{"compound": "Li13Zn4N7", "space_group": "R3m", "method": "DFT (r2SCAN)", "K_0 [GPa]": 78}
{"compound": "RbSn2As2", "space_group": "C2/m", "method": "r2SCAN+rVV10", "K_0 [GPa]": 39}
{"compound": "Hf3Zr2Nb3N8", "space_group": "Cmme", "method": "DFT (r2SCAN)", "K_0 [GPa]": 280}
{"compound": "Sc2Zr10Ga4C7I", "space_group": "R-3m", "method": "DFT (r2SCAN)", "K_0 [GPa]": 134}